When MoBr₄* → MoBr₃* + Br* on Mo(110) precovered with 10.7 CO/nm² (1.12 nm² cell) is calculated with r²SCAN+rVV10//rev-vdW-DF2 (remark: the same calculation in rev-vdW-DF2 missed its lab check on clean surfaces' barriers; any barrier to entering the layer is left out), the apparent activation barrier, referenced to the gas-phase reactant is -1.38 eV. We ran optB88-vdW//rev-vdW-DF2 on CH₃CH₂I* → CH₃CHI* + H* on Ru(0001) with 1.3 2,4-dimethylpentadienyl ligands per nm² preadsorbed (1.59 nm² cell, dmpd: 2,4-dimethylpentadienyl) (remark: the same calculation in rev-vdW-DF2 missed its lab check on clean surfaces' barriers; any barrier to entering the layer is left out; only an estimate, as no saddle converged; further bonds break past the saddle) and found that its apparent activation barrier, referenced to the gas-phase reactant is -0.30 eV. When the loss of one H atom from adsorbed CH₃CH(CH₃)OH to the Rh(111) surface, leaving CH₃CH(CH₂)OH* and H*, at a fluorine precoverage of 9.9 atoms per nm² (1.01 nm² cell) is calculated with rev-vdW-DF2 (remark: this method missed its lab check on clean surfaces' barriers; any barrier to entering the layer is left out), the apparent activation barrier, referenced to the gas-phase reactant is -0.82 eV. When the surface reaction O₂(a) → 2 O(a) on iridium (111) precovered with 1.9 hfac per square nanometre (1.61 nm² cell, hfac: hexafluoroacetylacetonate) is calculated with rev-vdW-DF2 (remark: this method missed its lab check on clean surfaces' barriers; any barrier to entering the layer is left out), the apparent activation barrier, referenced to the gas-phase reactant is -1.34 eV. When the reaction Nb(CH3)3Cl2* → Nb(CH3)3Cl* + Cl* on Si-terminated NbSi2(10-12) precovered with 13.7 Si per nm² (1.53 nm² cell) is calculated with rev-vdW-DF2 (remark: this method missed its lab check on clean surfaces' barriers; the layer has a lower arrangement that the search missed; the barrier may be too high, as the path starts above the reactants' lowest state), the apparent activation barrier, referenced to the gas-phase reactant is -0.10 eV and the transition-state destabilization relative to the clean surface, both energies referenced to the gas (positive = less stable) is 1.36 eV.